Calculated properties

Si [Fd-3m], Ni on Si's site at the Frank partial of vacancy type, Burgers vector 1/3⟨111⟩, line along ⟨110⟩, fault plane (111), core structure: 5/7 ring, with every atom fourfold, one defect per 15.4 Å of line
functional: r2SCAN
remark: not checked against measurements
core-site defect level (0/-1) above bulk E_v: 0.49 eV
Fermi level above the bulk VBM at which the defect in the bulk changes between charge states +1 and 0: 0.09 eV
Fermi level above the bulk VBM at which the defect in the bulk changes between charge states 0 and -1: 0.42 eV

gallium monophosphide [F4̄3m], Cu_Ga substitutional defect at a 30° Shockley partial with P core, Burgers vector 1/6⟨112⟩, line along ⟨110⟩, glide plane (111), core structure: glide set, with its core atoms paired along the line, one defect per 15.4 Å of line
functional: r2SCAN
remark: not checked against measurements; includes the potential of a charged line, which depends on the cell
core-site defect level (-1/-2) above bulk E_v: 0.81 eV